With DFT-PBE, we obtain for monoclinic Mg4AuBi2Sb3 (Pm) (+2.4% uniaxial strain along [100]) a volume of 31.3 Å³ per atom.
With PBEsol+D3, we obtain for monoclinic ordered Cd0.5Zn0.5Se0.5Te0.5 (Pm) (-2% biaxial strain in the (001) plane) a directionally averaged hole effective mass (harmonic mean) of 0.201 mₑ.
Calculations on tetragonal ordered Hf0.75Zr0.25O2 (P-42m) with DFT-PBEsol yield a calculated band gap of 4.36 eV.
With SevenNet-l3i5 (machine-learned potential), we obtain for trigonal ordered Mg0.5Zn0.5O (P3m1) (+1% biaxial strain in the (0001) plane) an E_strain of 1.459 meV per atom and a mean biaxial stress (tension positive) of 1.872 GPa.
Calculations on rock-salt LiCl (Fm-3m) (+2% biaxial strain in the (110) plane) with DFT-PBEsol yield an E_strain of 2.622 meV per atom and a mean biaxial stress (tension positive) of 1.423 GPa.
With DFT-PBE, we obtain for orthorhombic NbV (Cmmm) (+2.25% shear strain between [100] and [001]) a near-Fermi-level density of states (DOS, window half-width ≈ 0.2 eV) of 1.595 states/eV per atom, a mean Fermi velocity ⟨v_F⟩ of 4.002 10⁵ m/s, an E_strain of 0.002 meV per atom and a shear stress of 0.114 GPa.
Calculations on an isolated sheet of GeSb2STe3 (-0.8% uniaxial strain along a shortest lattice vector) with DFT-r2SCAN (remark: doubtful) yield an ionization potential of 4.46 eV.
With DFT-PBEsol, we obtain for rhombohedral HfSn (R-3m) a calculated density of 11.43 g/cm^3, a mean nearest-neighbor separation of 3.064 Å, a cell parameter a of 3.191 Å, a lattice parameter c of 14.69 Å and a minimum nearest-neighbour distance for Sn of 3.064 Å.
With revTPSS, we obtain for trigonal InAlNSb (P3m1) a near-Fermi-level density of states (DOS, window half-width ≈ 0.2 eV) of 0.211 states/eV per atom.
Calculations on tetragonal ordered TlIn0.5Ga0.5Se2 (I-42m) (+4.5% uniaxial strain along [001], other dimensions held) with DFT-PBE (remark: doubtful) yield an average high-frequency dielectric constant of 8.733 and a n_avg (long-wavelength limit, mean over directions) of 2.955.
Calculations on cubic MoCoSi (F-43m) with SevenNet-0 (machine-learned potential) yield a v_L (polycrystal) of 5.483 km/s, a v_t (polycrystal) of 1.851 km/s and an elastic-constant Debye temperature T_D of 259.6 K.
With revTPSS, we obtain for cubic Ca3PCl3 (Pm-3m) (+3.6% shear strain between [110] and [001]) an E_strain of 2.256 meV per atom and a shear stress of 0.767 GPa.